DFT (PBEsol) run on LiTaO3 (P6322) (remark: without LO-TO splitting) finished: highest zone-center phonon frequency = 860 cm-1
PET-OMAD-S (machine-learned potential) run on B2 ScCd (Pm-3m, no. 221) (remark: without LO-TO splitting) finished: highest zone-center phonon frequency = 175 cm-1
DFT (PBEsol) run on CdHgTe2 (P3m1) (remark: without LO-TO splitting) finished: highest zone-center phonon frequency = 143 cm-1
PET-OMat-S (machine-learned potential) run on CsCl-type LiAg (Pm-3m), +2% biaxial strain in the (110) plane (remark: without LO-TO splitting) finished: highest zone-center phonon frequency = 312 cm-1